Calculated properties

| Formula | Space group | Method | Electron mobility at 600 K (AMSET) [cm²/(V s)] | AMSET-calculated power factor (PF) at 600 K, maximised over electron concentration [μW/(cm K²)] | Seebeck coefficient calculated with AMSET at 600 K and an electron concentration of 10¹⁹ cm⁻³ [uV/K] | Maximum figure of merit zT under electron doping at 600 K using an assumed lattice thermal conductivity | Electron mobility μ_e at 600 K along the second-highest-mobility axis (AMSET) [cm²/(V s)] | Polar optical phonon scattering rate of electrons in the pure crystal at 600 K [per ps] |
|---|---|---|---|---|---|---|---|---|
| monoclinic In3AsS3 | Cm, monoclinic | AMSET without the carriers' screening of phonons (r2SCAN's bands fitted to HSE06's, with spin-orbit coupling) | 66 | 2.8 | -172 | 0.15 | 70 | 147.2 |